DFT results

FeCoPt₂ (Pmmm, orthorhombic) by PET-OMat-S (machine-learned potential) → G_VRH 130.8 GPa, isotropic Young's modulus in the Voigt–Reuss–Hill (VRH) scheme 235.9 GPa, Poisson's ratio (Hill) -0.098, v_L (polycrystal) 3.875 km s⁻¹, shear sound speed (polycrystalline) 2.859 km s⁻¹, Debye temperature derived from elastic moduli 388.8 K
alpha-cristobalite AlPO₄ by MACE-MPA-0 (machine-learned potential) → G_VRH 30.37 GPa, isotropic Young's modulus in the Voigt–Reuss–Hill (VRH) scheme 55.06 GPa, Poisson's ratio (Hill) -0.094, v_L (polycrystal) 5.159 km s⁻¹, shear sound speed (polycrystalline) 3.800 km s⁻¹, Debye temperature derived from elastic moduli 483.2 K [lab value: AlPO4 (berlinite, P3121): shear modulus 33 GPa (298 K, isotropic average, constant electric field); AlPO4 (α-quartz type, P3121): Poisson's ratio 0.09 (298 K, Hill average from single-crystal constants, ultrasonic pulse), longitudinal speed of sound 5.29 km/s (298 K, Hill average from single-crystal constants, ultrasonic pulse), transverse speed of sound 3.55 km/s (298 K, Hill average from single-crystal constants, ultrasonic pulse), Debye temperature 492.5 K (298 K, from elastic constants, ultrasonic pulse)]
Zn₃PbSn₂As₂P₄ (I2₁2₁2₁, orthorhombic) by PET-MAD-S 1.6 (machine-learned potential) → G_VRH 35.02 GPa, isotropic Young's modulus in the Voigt–Reuss–Hill (VRH) scheme 88.69 GPa, maximum zone-centre phonon frequency ω_max of the modelled cell 336.1 1/cm, energy relative to the composition-weighted average of Zn₃PbSn₂P₆ and Zn₃PbSn₂As₆ in their P-4m2 forms -0.010 meV per atom
BaSrCd2As4O14 (P1) by MACE-MPA-0 (machine-learned potential) → G_VRH 26.45 GPa, isotropic Young's modulus in the Voigt–Reuss–Hill (VRH) scheme 68.81 GPa, maximum zone-centre phonon frequency ω_max of the modelled cell 831.3 1/cm, energy relative to the composition-weighted average of BaCdAs₂O₇ and SrCdAs₂O₇ in their P-1 forms 3.188 meV per atom, Poisson's ratio (Hill) 0.301, v_L (polycrystal) 4.352 km s⁻¹
In₄P₂AsSb (Pm, monoclinic) by PET-OMat-S+D3(BJ) (machine-learned potential) → G_VRH 24.93 GPa, isotropic Young's modulus in the Voigt–Reuss–Hill (VRH) scheme 64.67 GPa, Poisson's ratio (Hill) 0.297, Vickers hardness (empirical model) 3.764 GPa, v_L (polycrystal) 4.071 km s⁻¹, shear sound speed (polycrystalline) 2.187 km s⁻¹
InGa₄Al₃Sb₆As₂ (Pm, monoclinic) by PET-OMat-S (machine-learned potential) → G_VRH 28.26 GPa, isotropic Young's modulus in the Voigt–Reuss–Hill (VRH) scheme 70.81 GPa, maximum zone-centre phonon frequency ω_max of the modelled cell 317.7 1/cm, energy relative to the composition-weighted average of InGa₄Al₃As₈ and InGa₄Al₃Sb₈ in their Pm forms 12.93 meV per atom
In₄PAs₃ (Pm, monoclinic) by GGA-PBEsol (remark: doubtful) → G_VRH 23.36 GPa, isotropic Young's modulus in the Voigt–Reuss–Hill (VRH) scheme 61.79 GPa, Poisson's ratio (Hill) 0.322, Vickers hardness (empirical model) 3.528 GPa, v_L (polycrystal) 4.063 km s⁻¹, shear sound speed (polycrystalline) 2.080 km s⁻¹
AgPt (P4/mmm, tetragonal) by rev-vdW-DF2 → G_VRH 44.58 GPa, isotropic Young's modulus in the Voigt–Reuss–Hill (VRH) scheme 122.8 GPa, Poisson's ratio (Hill) 0.378, v_L (polycrystal) 3.851 km s⁻¹, shear sound speed (polycrystalline) 1.706 km s⁻¹, Debye temperature derived from elastic moduli 225.5 K
Mg₄AgAu₃ (Im-3m, cubic) by SevenNet-l3i5 (machine-learned potential) → G_VRH 10.15 GPa, isotropic Young's modulus in the Voigt–Reuss–Hill (VRH) scheme 29.18 GPa, maximum zone-centre phonon frequency ω_max of the modelled cell 240.1 1/cm, energy relative to the composition-weighted average of MgAu and MgAg in their Pm-3m forms 2.284 meV per atom
SiGe₇ (P-43m, cubic) by GGA-PBEsol → G_VRH 50.74 GPa, isotropic Young's modulus in the Voigt–Reuss–Hill (VRH) scheme 123.0 GPa, ΔH_mix from the Fd-3m end members Si and Ge 6.047 meV per atom, Poisson's ratio (Hill) 0.211, Vickers hardness (empirical model) 7.662 GPa, v_L (polycrystal) 5.284 km s⁻¹
CdZnW₂O₈ (P2, monoclinic) by PET-MAD-S 1.6 (machine-learned potential) → G_VRH 35.58 GPa, isotropic Young's modulus in the Voigt–Reuss–Hill (VRH) scheme 98.04 GPa, Poisson's ratio (Hill) 0.378, v_L (polycrystal) 4.781 km s⁻¹, shear sound speed (polycrystalline) 2.118 km s⁻¹, Debye temperature derived from elastic moduli 313.0 K
CsTlClI (P4mm, tetragonal) by PET-OMat-S+D3(BJ) (machine-learned potential) → G_VRH 3.45 GPa, isotropic Young's modulus in the Voigt–Reuss–Hill (VRH) scheme 9.42 GPa, elastic constant C11 21.96 GPa, elastic constant C12 15.53 GPa, elastic constant C13 3.40 GPa, elastic constant C33 20.12 GPa
CaAgP (P-62m, hexagonal) by GGA-PBEsol (remark: doubtful) → G_VRH 47.59 GPa, isotropic Young's modulus in the Voigt–Reuss–Hill (VRH) scheme 118.6 GPa, elastic constant C11 137.0 GPa, elastic constant C12 44.33 GPa, elastic constant C13 49.84 GPa, elastic constant C33 139.7 GPa
WMoSi₄ (Cmmm, orthorhombic) by PET-OMat-S (machine-learned potential) → G_VRH 158.9 GPa, isotropic Young's modulus in the Voigt–Reuss–Hill (VRH) scheme 380.2 GPa
Ti₂NbTaAl₈ (Cm, monoclinic) by PET-OMAD-S (machine-learned potential) → G_VRH 72.33 GPa, isotropic Young's modulus in the Voigt–Reuss–Hill (VRH) scheme 180.2 GPa, maximum zone-centre phonon frequency ω_max of the modelled cell 394.9 1/cm, energy relative to the composition-weighted average of Ti₃TaAl₈ and Nb₃TaAl₈ in their Cm forms -2.469 meV per atom
NaSbO2 (C2/c) by MACE-MPA-0 (machine-learned potential) → G_VRH 18.81 GPa, isotropic Young's modulus in the Voigt–Reuss–Hill (VRH) scheme 48.21 GPa, Poisson's ratio (Hill) 0.282, v_L (polycrystal) 3.682 km s⁻¹, shear sound speed (polycrystalline) 2.030 km s⁻¹, Debye temperature derived from elastic moduli 266.9 K